DFT results

Q: What does HSE06 hybrid DFT give for LiNbO3-type MgTiO3 (R3c)?
A: The theoretical min. direct gap is 5.356 eV and the hole conductivity effective mass (directional harmonic mean) is 1.899 m_e.
Experiment gives MgTiO3 (R-3) a band gap of 3.7 eV (298 K).

Task: estimate the r2SCAN meta-GGA result for In2AlN3 (P3m1, #156).
Answer: volume per atom 13.8 A^3/atom